Calculated properties

AM05 gives Ta2MoN3 (R32, rhombohedral) a density of electronic states g(E) within roughly 0.2 eV on either side of the Fermi level of 0.381 states/eV per atom.
rVV10 gives TaSnSe4 (P2/m, monoclinic) a density of electronic states g(E) within roughly 0.4 eV on either side of the Fermi level of 0.397 states/eV per atom.